Simulation summary

| crystal | symmetry | method | remark | heat of formation [eV per atom] | experiment |
|---|---|---|---|---|---|
| Pb₃Se₂Te | C2/c, monoclinic | rev-vdW-DF2 | doubtful: it includes the strain energy of another functional's geometry | -0.51 | - |
| CuSnO₂ | P4mm, tetragonal | LDA | - | -0.92 | - |
| Nb₄NiSn | P4/mcc, tetragonal | SevenNet-0 (machine-learned potential) | - | -0.04 | - |
| ordered SnSi₁.₅Ge₁.₅C | P3m1, trigonal | PBE | - | 0.45 | - |
| ordered In₀.₇₅Ga₀.₂₅Se₀.₂₅S₀.₇₅ | Pm, monoclinic | PBE+D3(BJ) | - | -0.58 | - |
| MnS | Fm3̄m, cubic | PBE | doubtful: it includes the strain energy of another functional's geometry | -0.39 | MnS (amorphous): formation enthalpy = -51.1 kcal/mol (298 K, precipitated) |
| Ag₃Pd | Pm3̄m, cubic | AM05 | doubtful: it includes the strain energy of another functional's geometry | -0.03 | - |
| ordered PtGe₀.₅Si₀.₅ | Pmn2₁, orthorhombic | PW91 | doubtful: it includes the strain energy of another functional's geometry | -0.54 | - |